r2SCAN+rVV10 predicts that Laves phase KBi<sub>2</sub> has a net magnetization of 0.00 μB/atom. r2SCAN+rVV10 gives Ba2AuInO6 in Fm-3m a net magnetization of 0.00 μB/atom.